Computed values

Within RPBE//rev-vdW-DF2, the reaction CH3O* → CH3* + O* on Ir(100) is found to have a forward barrier E_a,fwd, referenced to the adsorbed reactant of 1.70 eV.